| formula | system | method | remark | result |
|---|---|---|---|---|
| amorphous Ga-Zn mixed oxide with a molar Ga-to-Zn ratio of 1:2 | Zn atom (bonded to 4 O; 3.49 Å from the defect) at an O vacancy holding one H (charge +1; as H on metal; the missing O was bonded to 1 Ga and 2 Zn; nearest metals Ga at 1.7 Å, Zn at 2.0 Å, Zn at 2.1 Å, Ga at 3.0 Å and Zn at 3.4 Å) | LAK on r2SCAN geometries | such values missed their lab check; a learned potential made the glass | nuclear quadrupole coupling constant C_Q of ⁶⁷Zn 23.0 MHz |
| zinc monoxide (ZnO) | pair made of a silver substitutional on zinc and a nitrogen substitutional on oxygen, charge state +2, S = 1, approximately Cs symmetry | HSE06 hybrid DFT | such values missed their lab check; not corrected for spin contamination | axial ZFS DSS from the spin-spin interaction alone 29679 MHz; magnitude of the transverse zero-field splitting from dipolar spin-spin coupling alone 418 MHz |